Calculated properties

Task: estimate the DFT (r2SCAN) result for TaCoB (tantalum cobalt boride) [P6̄2m].
Answer: bulk modulus 286 GPa